Calculated properties

crystal	method	lattice parameter a [angstrom]	experiment
CsCl-type TmZn	PBE+D3	3.470	a = 3.51 Å